Relaxed structures from a DFT study of interstitial C near the interface of nitrided SiO2 on 4H-SiC(11-20)

They can include metastable forms and reference structures, such as a clean host or a free molecule. Learned potentials proposed many of the starting structures, and made any amorphous part.

A periodic cell (C69H4N12O60Si107, charge -1, net moment 1 μB), relaxed in HSE06:
252
Lattice="10.6618 0 0 0 10.0772 0 0.2082 1.0451 27.3764" pbc="T T T"
Si 2.633 0.186 0.591
C 2.725 2.14 0.556
Si 0.953 2.888 0.645
Si 8.019 0.405 0.734
Si 9.959 5.392 0.683
Si 6.219 7.812 0.689
C 6.312 9.689 0.695
Si 6.271 2.853 0.794
N 0.881 4.648 0.849
Si 4.604 5.287 0.765
N 4.637 7.042 0.795
Si 0.937 7.849 0.761
N 1.008 9.613 0.843
N 7.857 2.151 0.915
N 6.224 4.603 0.895
N 10.018 7.141 0.882
C 0.046 2.131 2.132
C 8.943 4.669 2.119
C 7.224 7.169 2.124
Si 3.665 7.758 2.098
C 3.624 9.67 2.092
Si 0.082 0.241 2.171
Si 5.384 0.263 2.195
C 5.352 2.146 2.247
Si 3.59 2.756 2.199
Si 8.917 2.778 2.182
C 3.598 4.648 2.208
Si 1.835 5.275 2.197
Si 7.171 5.284 2.201
C 1.895 7.158 2.183
Si 8.995 7.796 2.171
C 8.972 9.701 2.151
C 4.533 7.19 3.594
Si 2.721 0.238 3.682
Si 8.078 0.246 3.734
C 2.697 2.123 3.708
C 8.07 2.15 3.749
Si 0.929 2.759 3.72
C 0.952 4.649 3.741
Si 9.842 5.281 3.723
C 9.878 7.182 3.716
Si 0.986 7.792 3.729
Si 6.321 7.79 3.707
C 0.95 9.687 3.728
C 6.298 9.686 3.717
Si 6.275 2.771 3.769
C 6.291 4.667 3.757
Si 4.5 5.294 3.776
Si 3.625 7.846 5.075
C 7.296 7.174 5.205
C 3.607 9.713 5.228
Si 0.077 0.239 5.279
Si 5.399 0.227 5.262
C 0.064 2.132 5.271
C 5.387 2.122 5.284
Si 3.6 2.741 5.273
Si 8.95 2.758 5.289
C 3.606 4.612 5.294
C 8.957 4.644 5.264
Si 1.855 5.266 5.287
Si 7.178 5.288 5.286
C 1.868 7.172 5.267
Si 9.022 7.798 5.255
C 8.968 9.688 5.268
C 4.763 7.044 6.165
Si 6.37 7.773 6.731
C 2.718 2.107 6.817
C 8.06 2.114 6.823
Si 6.283 2.739 6.821
Si 0.952 2.754 6.816
C 0.948 4.645 6.822
C 6.327 4.603 6.82
Si 4.575 5.254 6.846
Si 9.839 5.274 6.812
C 9.871 7.169 6.814
Si 0.986 7.788 6.825
C 0.953 9.675 6.826
C 6.275 9.662 6.803
Si 2.724 10.295 6.812
Si 8.062 10.302 6.812
C 4.621 6.953 7.579
C 5.375 2.111 8.349
Si 7.155 5.281 8.348
C 7.208 7.17 8.334
Si 5.382 10.29 8.346
C 10.717 2.127 8.358
Si 3.588 2.728 8.372
Si 8.938 2.752 8.361
C 3.576 4.582 8.373
C 8.942 4.641 8.356
Si 1.837 5.258 8.367
C 1.806 7.163 8.4
Si 8.971 7.788 8.352
C 3.587 9.7 8.393
C 8.95 9.678 8.358
Si 10.724 10.31 8.37
Si 3.54 7.838 8.628
C 2.695 2.122 9.935
C 8.033 2.128 9.903
Si 0.924 2.75 9.906
Si 6.252 2.759 9.876
C 0.927 4.636 9.906
C 6.258 4.652 9.889
Si 4.478 5.29 9.877
Si 9.815 5.265 9.897
C 9.824 7.16 9.908
Si 0.925 7.784 9.922
Si 6.264 7.781 9.874
C 0.932 9.675 9.936
C 6.27 9.673 9.881
Si 2.703 10.322 9.937
Si 8.046 10.308 9.89
C 4.488 7.181 10.097
C 5.369 2.141 11.416
C 10.687 2.122 11.441
C 8.906 4.633 11.444
C 3.609 4.651 11.444
Si 1.826 5.261 11.431
Si 7.132 5.282 11.426
C 1.832 7.17 11.447
C 7.162 7.176 11.421
Si 8.942 7.791 11.426
C 8.925 9.684 11.442
Si 5.385 10.315 11.41
Si 8.904 2.74 11.452
Si 3.579 2.765 11.46
C 3.594 9.696 11.489
Si 10.7 10.303 11.478
Si 3.612 7.799 11.562
Si 9.828 5.278 12.947
C 2.645 2.142 13.048
C 8.001 2.12 13.032
Si 0.871 2.717 13.004
Si 6.233 2.765 12.965
C 0.913 4.62 12.976
C 6.249 4.656 13.012
Si 4.462 5.286 13.002
C 9.872 7.165 12.959
Si 0.975 7.782 12.985
Si 6.303 7.789 12.978
C 6.279 9.686 12.956
Si 2.687 10.34 13.017
Si 8.055 10.292 13.002
C 4.541 7.166 13.102
C 0.933 9.673 13.086
N 5.206 2.137 14.245
N 10.553 2.001 14.318
N 3.471 4.619 14.318
N 1.991 7.103 14.258
N 7.315 7.134 14.273
N 8.993 9.574 14.345
Si 1.863 5.366 14.403
Si 7.23 5.378 14.447
Si 8.922 7.81 14.425
Si 5.326 10.454 14.364
Si 8.972 2.762 14.519
Si 3.627 2.871 14.461
C 8.982 4.664 14.538
Si 3.561 7.823 14.527
C 3.627 9.691 14.499
Si 10.576 10.329 14.556
H 3.13 10.066 15.401
O 6.309 10.113 15.594
O 0.899 5.147 15.722
O 9.627 7.106 15.74
H 8.396 2.272 15.79
O 6.452 4.944 15.801
Si 9.965 5.499 15.899
O 3.152 2.523 16.002
O 4.108 7.348 15.98
O 0.418 9.914 16.085
O 4.155 4.691 17.129
Si 5.735 5.06 17.217
Si 6.379 10.021 17.169
Si 3.34 3.328 17.406
O 9.54 5.066 17.404
Si 4.628 7.602 17.475
O 7.762 9.349 17.596
O 5.14 9.121 17.67
Si 0.526 9.975 17.71
O 6.408 1.417 17.778
O 5.835 6.568 17.772
O 0.423 1.441 18.145
O 1.91 3.585 18.083
O 6.408 4.008 18.235
O 1.937 9.396 18.255
O 4.225 2.517 18.505
O 3.451 7.334 18.547
O 10.067 9.169 18.572
Si 5.831 2.58 18.705
Si 0.959 2.673 19.016
Si 9.878 5.031 18.976
Si 8.517 9.296 19.012
O 0.434 6.051 19.32
O 10.33 3.547 19.431
Si 2.727 8.518 19.364
O 7.894 8.031 19.796
O 8.622 5.499 19.896
O 8.255 10.597 19.95
O 3.893 9.372 20.078
O 6.31 2.353 20.214
O 1.826 2.187 20.285
O 1.766 7.921 20.522
Si 0.652 6.787 20.748
Si 8.43 6.866 20.761
Si 7.199 1.227 20.959
O 9.893 7.397 21.236
O 6.13 10.177 21.443
Si 4.549 9.807 21.481
Si 2.356 1.861 21.759
O 3.746 1.065 21.875
O 1.034 5.709 21.897
O 7.456 6.627 22.014
O 8.048 1.984 22.113
O 1.175 1.002 22.468
O 4.317 8.594 22.518
O 2.659 3.194 22.627
O 9.689 4.117 22.651
O 7.008 4.236 22.938
Si 8.326 3.291 23.038
Si 0.188 5.156 23.167
Si 6.843 5.813 23.288
O 5.309 6.325 23.544
Si 4.943 7.9 23.832
O 10.188 6.365 23.972
O 6.395 8.546 24.05
Si 1.027 10.865 24.064
Si 2.335 3.408 24.198
O 1.219 4.556 24.243
O 10.142 10.753 24.432
O 1.91 9.607 24.505
O 8.578 2.8 24.563
O 7.701 6.005 24.653
O 1.66 2.076 24.808
O 8.903 8.272 24.996
O 7.573 10.534 24.978
O 3.621 3.748 25.088
Si 9.108 6.676 25.111
O 3.998 8.245 25.105
Si 8.895 1.35 25.191
Si 7.453 8.948 25.174
Si 2.846 9.192 25.758
Si 4.055 3.993 26.627
O 9.545 6.146 26.571
O 6.97 8.418 26.605
O 3.383 10.511 26.593
O 9.159 1.328 26.772
O 5.604 3.471 26.837
H 0.42 3.623 26.785
O 4.131 5.617 26.833
O 1.878 8.389 26.768
H 5.982 11.089 27.185

A periodic cell (C69H4N12O60Si107, charge -2), relaxed in HSE06:
252
Lattice="10.6618 0 0 0 10.0772 0 0.2082 1.0451 27.3764" pbc="T T T"
Si 2.596 0.146 0.613
C 2.683 2.106 0.561
Si 0.9 2.85 0.617
Si 7.974 0.378 0.74
N 0.833 4.616 0.748
Si 9.907 5.36 0.663
Si 6.16 7.794 0.723
C 6.264 9.666 0.707
Si 6.226 2.826 0.795
Si 4.556 5.258 0.787
Si 0.891 7.822 0.753
N 0.967 9.584 0.833
N 7.809 2.123 0.899
N 6.174 4.578 0.885
N 4.593 7.011 0.895
N 9.967 7.112 0.872
C 10.662 2.096 2.101
C 8.887 4.641 2.087
Si 1.766 5.24 2.122
C 7.17 7.145 2.142
C 3.585 9.632 2.122
C 8.929 9.672 2.146
Si 0.043 0.212 2.171
Si 5.339 0.24 2.211
C 5.304 2.121 2.244
Si 3.541 2.723 2.212
Si 8.874 2.753 2.17
C 3.534 4.617 2.201
Si 7.12 5.256 2.196
C 1.839 7.121 2.163
Si 3.604 7.723 2.204
Si 8.948 7.768 2.176
C 0.891 4.609 3.604
Si 2.686 0.19 3.722
Si 8.041 0.23 3.732
C 2.662 2.092 3.729
C 8.023 2.128 3.732
Si 0.878 2.722 3.701
C 6.213 4.64 3.735
Si 9.779 5.252 3.7
C 9.796 7.159 3.723
Si 0.93 7.762 3.726
Si 6.254 7.777 3.727
C 0.914 9.646 3.714
C 6.255 9.671 3.724
Si 6.235 2.749 3.763
Si 4.436 5.252 3.762
C 4.48 7.153 3.752
C 10.665 2.029 5.213
C 8.83 4.633 5.204
Si 1.771 5.214 5.175
C 1.829 7.12 5.194
Si 5.372 0.222 5.279
C 5.364 2.118 5.294
Si 3.571 2.734 5.292
Si 8.923 2.75 5.268
C 3.569 4.618 5.302
Si 7.104 5.268 5.259
C 7.126 7.161 5.252
Si 3.573 7.768 5.287
Si 8.905 7.786 5.262
C 3.596 9.662 5.264
C 8.914 9.663 5.256
Si 0.054 10.228 5.293
C 0.7 4.389 6.372
Si 0.902 2.653 6.742
C 2.718 2.111 6.839
C 8.052 2.13 6.824
Si 6.275 2.766 6.82
C 6.254 4.653 6.827
Si 9.802 5.257 6.761
C 4.484 7.178 6.843
C 9.743 7.161 6.763
Si 6.269 7.786 6.808
C 0.952 9.613 6.834
C 6.28 9.68 6.812
Si 2.695 10.277 6.826
Si 8.063 10.308 6.808
Si 4.455 5.281 6.85
Si 0.983 7.361 6.897
C 1.089 5.488 7.264
Si 7.197 5.277 8.348
C 7.181 7.172 8.349
Si 8.969 7.789 8.318
Si 0.093 10.288 8.349
Si 5.418 10.343 8.347
C 0.078 2.124 8.37
C 5.408 2.151 8.365
Si 3.618 2.763 8.375
Si 8.971 2.758 8.351
C 8.97 4.634 8.351
Si 3.684 7.861 8.416
C 3.658 9.731 8.374
C 8.961 9.682 8.353
C 3.698 4.641 8.452
C 1.979 7.32 8.567
Si 2.018 5.434 8.68
C 2.746 2.144 9.935
C 8.081 2.139 9.914
Si 0.97 2.763 9.909
Si 6.309 2.773 9.886
C 6.347 4.658 9.925
Si 4.59 5.29 9.938
Si 9.907 5.292 9.856
C 4.584 7.19 9.947
C 9.89 7.189 9.877
Si 6.339 7.81 9.89
C 6.316 9.701 9.884
Si 2.751 10.332 9.911
Si 8.095 10.326 9.888
C 1.004 4.635 10.039
Si 1.001 7.863 9.965
C 0.967 9.733 9.963
C 5.418 2.162 11.427
C 8.987 4.661 11.445
Si 7.222 5.3 11.438
C 7.236 7.197 11.426
Si 9.018 7.809 11.411
C 8.978 9.703 11.444
Si 5.434 10.337 11.404
C 10.736 2.152 11.465
Si 3.63 2.784 11.458
Si 8.961 2.77 11.451
C 3.674 4.676 11.478
Si 1.879 5.278 11.518
C 1.891 7.191 11.488
Si 3.672 7.81 11.463
C 3.647 9.71 11.466
Si 10.746 10.343 11.486
C 8.055 2.143 13.038
C 2.7 2.161 13.05
Si 0.923 2.741 13.021
Si 6.29 2.787 12.969
C 6.316 4.677 13.027
Si 4.531 5.306 13.015
Si 9.893 5.298 12.955
C 4.602 7.189 13.04
C 9.938 7.186 12.964
Si 1.042 7.808 13.009
Si 6.366 7.812 12.967
C 6.332 9.708 12.953
Si 8.108 10.314 12.994
Si 2.741 10.354 13.001
C 0.976 4.639 13.053
C 0.986 9.699 13.099
N 10.605 2.021 14.339
N 5.261 2.161 14.255
N 3.539 4.647 14.343
N 2.057 7.13 14.293
N 7.366 7.156 14.276
N 9.041 9.595 14.346
Si 8.976 7.832 14.419
Si 5.379 10.477 14.352
Si 9.024 2.783 14.523
Si 3.681 2.893 14.459
C 9.038 4.687 14.55
Si 1.926 5.394 14.454
Si 7.287 5.401 14.458
Si 3.633 7.844 14.486
C 3.687 9.708 14.482
Si 10.623 10.35 14.556
H 3.18 10.071 15.384
O 6.353 10.134 15.592
O 9.672 7.133 15.746
H 8.443 2.298 15.796
O 6.505 4.977 15.82
O 0.958 5.195 15.781
Si 10.014 5.527 15.906
O 4.222 7.364 15.932
O 3.19 2.541 16
O 0.447 9.925 16.094
O 4.188 4.707 17.142
Si 5.769 5.079 17.225
Si 6.412 10.041 17.163
Si 3.369 3.343 17.403
O 9.556 5.09 17.406
Si 4.667 7.622 17.449
O 7.792 9.368 17.596
O 5.173 9.14 17.667
Si 0.539 9.994 17.712
O 6.439 1.434 17.783
O 5.857 6.583 17.798
O 0.425 1.462 18.141
O 1.939 3.593 18.086
O 6.433 4.023 18.248
O 1.949 9.431 18.271
O 4.248 2.528 18.505
O 3.456 7.361 18.49
O 10.087 9.188 18.588
Si 5.852 2.592 18.706
Si 0.974 2.687 19.011
Si 9.893 5.046 18.974
Si 8.533 9.306 19.015
O 0.447 6.066 19.322
Si 2.745 8.524 19.348
O 10.348 3.564 19.43
O 7.901 8.037 19.786
O 8.638 5.507 19.899
O 8.257 10.597 19.964
O 3.916 9.363 20.071
O 6.315 2.357 20.22
O 1.827 2.192 20.286
O 1.792 7.915 20.511
Si 0.659 6.802 20.749
Si 8.435 6.876 20.757
Si 7.197 1.228 20.967
O 9.897 7.42 21.227
Si 4.54 9.81 21.484
O 6.122 10.185 21.456
Si 2.335 1.86 21.766
O 3.725 1.061 21.871
O 1.016 5.724 21.905
O 7.447 6.633 21.998
O 8.046 1.984 22.118
O 1.147 1.001 22.461
O 4.29 8.597 22.515
O 2.63 3.19 22.638
O 9.67 4.125 22.663
O 6.988 4.237 22.913
Si 8.307 3.294 23.045
Si 10.824 5.174 23.175
Si 6.816 5.815 23.262
O 5.277 6.321 23.508
Si 4.903 7.89 23.83
O 10.149 6.386 23.963
O 6.352 8.535 24.054
Si 0.984 10.864 24.06
Si 2.295 3.41 24.209
O 1.196 4.574 24.245
O 10.095 10.746 24.415
O 1.881 9.614 24.494
O 8.541 2.793 24.567
O 7.662 6.003 24.628
O 1.601 2.082 24.802
O 8.842 8.273 25.021
O 7.521 10.528 24.974
O 3.581 3.735 25.098
Si 9.061 6.677 25.107
O 3.946 8.222 25.095
Si 8.85 1.336 25.193
Si 7.389 8.945 25.199
Si 2.798 9.177 25.758
Si 4.011 3.972 26.645
O 9.476 6.122 26.551
O 6.869 8.41 26.612
O 3.35 10.478 26.602
O 1.812 8.37 26.74
O 9.112 1.294 26.768
O 5.56 3.449 26.832
H 0.392 3.549 26.751
O 4.086 5.6 26.84
H 5.929 11.063 27.199

A periodic cell (C69H4N12O60Si107, charge -2), relaxed in HSE06:
252
Lattice="10.6618 0 0 0 10.0772 0 0.2082 1.0451 27.3764" pbc="T T T"
Si 2.665 0.187 0.605
C 2.761 2.148 0.552
Si 0.978 2.892 0.622
Si 9.992 5.4 0.68
Si 6.249 7.829 0.724
Si 0.959 7.871 0.738
C 6.337 9.701 0.71
Si 8.043 0.415 0.753
Si 6.307 2.864 0.796
N 0.921 4.659 0.752
Si 4.655 5.297 0.762
N 1.031 9.634 0.827
N 7.889 2.162 0.914
N 6.274 4.616 0.886
N 4.68 7.05 0.878
N 10.045 7.151 0.891
C 0.073 2.151 2.111
C 8.997 4.681 2.12
Si 1.861 5.283 2.111
C 1.919 7.168 2.134
C 7.263 7.18 2.143
C 3.653 9.67 2.114
Si 0.105 0.272 2.162
Si 5.409 0.274 2.212
C 5.382 2.157 2.244
Si 3.619 2.763 2.2
Si 8.952 2.793 2.188
C 3.637 4.659 2.174
Si 7.236 5.292 2.195
Si 3.692 7.76 2.188
Si 9.03 7.805 2.196
C 9 9.71 2.156
C 0.999 4.644 3.625
Si 2.746 0.234 3.707
Si 8.108 0.251 3.748
C 2.725 2.127 3.704
C 8.101 2.151 3.75
Si 0.955 2.762 3.72
C 6.366 4.664 3.73
Si 4.595 5.281 3.713
C 4.593 7.186 3.722
Si 6.351 7.807 3.727
Si 1.005 7.86 3.677
C 0.958 9.732 3.701
C 6.324 9.701 3.727
Si 6.315 2.774 3.768
Si 9.898 5.299 3.757
C 9.882 7.199 3.758
Si 2.039 5.428 4.975
C 1.986 7.316 5.071
C 3.715 4.628 5.186
Si 3.692 7.859 5.237
C 3.663 9.73 5.249
Si 0.095 0.206 5.303
Si 5.426 0.261 5.276
C 0.074 2.116 5.26
C 5.41 2.146 5.281
Si 3.617 2.754 5.261
Si 8.975 2.759 5.303
C 8.975 4.642 5.279
Si 7.196 5.28 5.299
C 7.19 7.175 5.275
Si 8.977 7.784 5.321
C 8.964 9.677 5.286
C 1.248 5.492 6.475
C 2.715 2.12 6.802
C 8.051 2.129 6.832
Si 6.275 2.768 6.827
C 6.254 4.656 6.824
Si 4.448 5.282 6.796
C 4.483 7.181 6.814
Si 1.001 7.37 6.754
Si 6.27 7.787 6.818
C 0.952 9.614 6.819
C 6.281 9.68 6.816
Si 2.695 10.284 6.803
Si 8.063 10.307 6.827
Si 0.896 2.655 6.885
Si 9.757 5.231 6.907
C 9.761 7.133 6.87
C 0.657 4.388 7.245
Si 3.576 2.751 8.349
C 3.575 4.627 8.349
Si 5.369 10.31 8.344
C 10.665 2.032 8.417
C 5.365 2.127 8.351
Si 8.916 2.739 8.392
C 8.814 4.622 8.441
Si 1.785 5.257 8.391
Si 7.093 5.268 8.393
C 7.126 7.16 8.37
Si 3.571 7.783 8.369
Si 8.912 7.777 8.372
C 3.596 9.677 8.359
C 8.917 9.657 8.377
Si 10.715 10.233 8.36
C 1.83 7.165 8.462
C 2.683 2.121 9.911
C 8.002 2.113 9.932
Si 0.897 2.744 9.911
Si 6.23 2.75 9.892
C 6.2 4.636 9.926
Si 4.437 5.264 9.895
Si 9.791 5.251 9.923
C 4.479 7.163 9.918
C 9.809 7.153 9.914
Si 0.931 7.783 9.924
Si 6.247 7.785 9.889
C 6.251 9.674 9.888
Si 2.692 10.3 9.898
Si 8.032 10.301 9.901
C 0.904 4.627 10.006
C 0.923 9.661 9.954
C 5.342 2.132 11.429
Si 3.553 2.754 11.447
Si 7.107 5.269 11.439
C 7.146 7.167 11.425
Si 3.591 7.782 11.447
Si 8.936 7.779 11.428
Si 5.365 10.309 11.406
C 10.668 2.113 11.466
Si 8.886 2.732 11.467
C 3.572 4.644 11.455
C 8.877 4.624 11.477
Si 1.785 5.25 11.481
C 1.817 7.157 11.464
C 3.58 9.682 11.459
C 8.911 9.672 11.454
Si 10.687 10.297 11.476
C 2.626 2.131 13.044
Si 0.85 2.71 13.018
Si 6.213 2.757 12.971
C 0.89 4.609 13.036
C 6.225 4.647 13.029
Si 4.44 5.276 12.995
Si 9.808 5.266 12.968
C 4.522 7.158 13.024
C 9.859 7.154 12.974
Si 0.967 7.774 12.991
Si 6.287 7.782 12.967
C 6.263 9.678 12.956
Si 2.673 10.324 12.995
Si 8.041 10.284 13.005
C 7.98 2.111 13.052
C 0.919 9.664 13.095
N 10.535 1.991 14.341
N 5.186 2.131 14.255
N 3.456 4.616 14.328
N 1.982 7.099 14.275
N 7.29 7.127 14.277
Si 1.844 5.363 14.434
Si 8.902 7.803 14.428
N 8.976 9.565 14.357
Si 5.311 10.449 14.355
Si 8.953 2.751 14.534
Si 3.607 2.864 14.453
Si 7.209 5.372 14.454
Si 3.558 7.812 14.472
C 3.619 9.677 14.478
C 8.96 4.656 14.562
Si 10.561 10.321 14.556
H 3.108 10.037 15.378
O 6.3 10.125 15.591
H 8.381 2.265 15.81
O 6.437 4.942 15.816
O 0.884 5.168 15.768
O 9.593 7.104 15.758
Si 9.941 5.499 15.912
O 4.158 7.333 15.916
O 3.13 2.519 16.001
O 0.404 9.913 16.097
O 4.133 4.69 17.14
Si 5.713 5.059 17.224
Si 6.363 10.023 17.161
Si 3.319 3.325 17.4
O 9.507 5.066 17.42
Si 4.613 7.601 17.427
O 5.119 9.119 17.646
O 7.741 9.349 17.602
Si 0.507 9.988 17.714
O 6.389 1.412 17.793
O 5.806 6.568 17.783
O 1.891 3.585 18.081
O 0.385 1.452 18.158
O 6.382 4.01 18.25
O 1.924 9.441 18.278
O 4.202 2.513 18.505
O 3.405 7.349 18.473
O 10.053 9.173 18.578
Si 5.806 2.578 18.709
Si 0.94 2.682 19.019
Si 9.862 5.039 18.983
Si 8.502 9.302 19.012
O 0.42 6.061 19.315
Si 2.726 8.521 19.341
O 10.319 3.56 19.449
O 7.884 8.041 19.808
O 8.616 5.509 19.915
O 8.242 10.606 19.949
O 3.918 9.33 20.067
O 6.285 2.353 20.221
O 1.818 2.204 20.285
O 1.775 7.918 20.506
Si 0.65 6.798 20.739
Si 8.43 6.88 20.771
Si 7.188 1.234 20.959
O 9.896 7.416 21.233
Si 4.547 9.792 21.474
O 6.126 10.18 21.451
O 3.726 1.044 21.846
Si 2.353 1.872 21.755
O 1.029 5.72 21.888
O 7.463 6.641 22.029
O 8.044 1.993 22.106
O 1.159 1.036 22.467
O 4.322 8.588 22.521
O 2.691 3.194 22.627
O 9.701 4.117 22.653
O 7.02 4.243 22.94
Si 8.335 3.292 23.04
Si 0.195 5.165 23.166
Si 6.851 5.818 23.298
O 5.315 6.326 23.547
Si 4.951 7.902 23.84
O 10.185 6.367 23.97
O 6.4 8.549 24.057
Si 1.041 10.888 24.065
Si 2.36 3.425 24.198
O 1.247 4.577 24.225
O 10.161 10.751 24.446
O 1.963 9.647 24.469
O 8.592 2.795 24.559
O 7.704 6.007 24.662
O 1.667 2.103 24.805
O 8.9 8.276 25.001
O 7.585 10.537 24.975
O 3.645 3.765 25.087
Si 9.112 6.681 25.12
O 4.007 8.248 25.11
Si 8.908 1.348 25.201
Si 7.452 8.954 25.191
Si 2.86 9.214 25.748
Si 4.091 4.009 26.63
O 9.545 6.158 26.574
O 6.958 8.433 26.618
O 3.412 10.512 26.596
O 1.851 8.418 26.714
O 9.17 1.327 26.776
O 5.639 3.484 26.832
H 0.46 3.591 26.761
O 4.187 5.638 26.814
H 6.004 11.094 27.199
